With r2SCAN+rVV10, we obtain for a free-standing (011) film of 8 cation layers cut from polar orthorhombic (Pca21) ZrO2 (polar axis c, with 2 H2O taken up on each face and 1 × (H⁺ taken off on the positive face and H⁺ added on the negative face) per 38 Å² cell) (remark: not checked against measurements) an in-plane surface stress τ in the direction of the 5.27 Å cell vector (positive in tension) of -0.63 N/m, a surface stress component perpendicular to the 5.27 Å axis (positive in tension) of 1.46 N/m and an absolute shear surface stress along the 5.27 Å lattice vector of 0.17 N/m.